Computed values

hafnium tantalum telluride (HfTaTe) (No. 129); r2SCAN+rVV10; spin polarisation of the current, negative for the minority spin 0.0 %; root-mean-square Fermi velocity 3.90 10⁵ m/s; lowest plasma frequency of any direction 1.51 eV; resistivity times mean free path 21.1 10⁻¹⁶ Ω m²; resistivity times mean free path, along the best axis 15.4 10⁻¹⁶ Ω m²; resistivity times mean free path, along the worst axis 84.9 10⁻¹⁶ Ω m²
PbGeTe2 (R-3m); r2SCAN+rVV10; density 7.35 g/cm³; cohesive energy 3.25 eV/atom
half-Heusler VRuSb; r2SCAN meta-GGA; calculated band gap 0.45 eV
BaHg2Sn2 intermetallic (No. 139), wavelength: 800, thickness: 10; PBEsol, from the optical spectrum; plasma energy of the free electrons 4.00 eV